DFT results

a Si dangling bond (backed by three N) near the interface of Si3N4 on the polar faces of Al0.25Ga0.75N, 5.1 Å into the amorphous Si3N4 from interface 2, the N face, (000-1), of Al0.25Ga0.75N against Si3N4, total charge 0, reaction: Si-H + H′2 → Si-H′ + HH′ / r2SCAN+rVV10 (remark: one path at one site in one model; the products have a lower arrangement; not checked against measurements) / reverse activation energy 0.55 eV / EFS − EIS 1.73 eV
freestanding (101)-oriented tetragonal HfO2 (P42/nmc) thin film with a thickness of 5 cation layers, H2O adsorbed on both surfaces at 1 per 45 Å² each, indexed to lattice parameters 3.6, 3.6 and 5.2 Å / r2SCAN+rVV10 (remark: not checked against measurements) / separation of cation layers 1 and 2 (layer 1 outermost, mean of the two faces) 2.917 Å / separation of cation layers 2 and 3 (layer 1 outermost, mean of the two faces) 2.931 Å
rutile (TiO2), beryllium substituting for titanium / r2SCAN with HSE06 band edges (remark: the host's gap is unsure; the carriers probably lie mostly on the host's atoms) / (+2/−2) CTL above the VBM 0.85 eV / (+2/−2) CTL below the CBM 2.53 eV
WO(OH)Cl2* dissociation to WO2Cl2* + H* at the (110) surface of tungsten / harmonic transition-state theory on r2SCAN+rVV10//rev-vdW-DF2 (remark: the same calculation in rev-vdW-DF2 missed its lab check on barriers; a pose with a barely broken bond is lower) / log10(k_rev/s⁻¹) at 300 °C, per site at unit coverages 0.8